With DFT (r2SCAN), we obtain for MnHfB4 in Cmmm a bulk modulus of 238 GPa. With r²SCAN+D4, we obtain for the (11-22) surface of AlMo3Si2ON8H3 in P3m1 (remark: may be polar) a surface energy of 2.93 J/m2. With a learned potential, on slabs that it relaxed and DFT didn't, we obtain for Nb3In4O6 in P-6m2 a mean surface energy of the equilibrium shape, from slabs that a learned potential relaxed and DFT didn't of 0.94 J/m², a share of the equilibrium shape on its main form of face, from slabs that a learned potential relaxed and DFT didn't of 50 %, a flatness of the equilibrium shape, from slabs that a learned potential relaxed and DFT didn't of 2.5, an elongation of the equilibrium shape, from slabs that a learned potential relaxed and DFT didn't of 1 and a sphericity of the equilibrium shape, from slabs that a learned potential relaxed and DFT didn't of 0.82. Calculations on CuSrGe in Pnma with DFT (r2SCAN) yield a density of 5.21 g/cm³, a cohesive energy of 3.60 eV/atom and a states at Fermi level of 0.412 per eV per atom. With DFT (r2SCAN), we obtain for Zr2NiN in Cmcm a volume of 14.5 Å³/atom. With r²SCAN+rVV10, we obtain for the (10-14) Sb7Te surface in R3m a surface energy of 0.38 J/m2. Calculations on SnZr3HfB2N2 in P6_3mc with DFT-PBEsol yield a density of 8.61 g/cm³, an energy above competing phases of 29 meV/atom and a states at Fermi level of 0.22 per eV per atom. With r²SCAN+rVV10, we obtain for zinc metaborate in R-3 a shear modulus of 101 GPa and a Young's modulus of 265 GPa. Calculations on chalcopyrite copper aluminum telluride with r²SCAN+rVV10 yield a volume of 27.0 Å³/atom. With DFT (r2SCAN), we obtain for Ca4Si3B18 in I-4m2 a calculated band gap of 0.00 eV. Calculations on MoSc3Y3Sb2 in P-62m with DFT (r2SCAN) yield a calculated band gap of 0.00 eV. Calculations on MgAl2SiP4 in I-42m with G₀W₀@r²SCAN yield a calculated excess of the least direct gap over the band gap by G0W0, before the exciton of 0.00 eV.